compound	symmetry	system	functional	result
Sr6SeTe5	C2/m	Bi substituting for Te (site 1 of 3), 1 in 15	DFT (PBEsol)	net spin magnetic moment per cell 0.998 μ_B; largest atomic spin magnetic moment 0.415 μ_B
Sc2HfIn3	P4/mmm	-	HSE12s	theoretical VBM–CBM gap 0.00 eV